Simulation summary

Task: estimate the CCSD(T)//ωB97X-D3(BJ) result for the gas-phase dissociative ionization e⁻ + SnHMe2 → SnMe2⁺ + H + 2 e⁻ (remark: not checked against measurements).
Answer: minimum energy thermochemically required for the reaction at 0 K 9.69 eV

Q: What does B2GP-PLYP-D3(BJ)//ωB97X-D3(BJ) give for the electron-induced dipolar dissociation of gaseous GeH3Cl into H⁻ and GeH2Cl⁺ (remark: not checked against measurements)?
A: The minimum energy thermochemically required for the reaction at 0 K is 10.88 eV.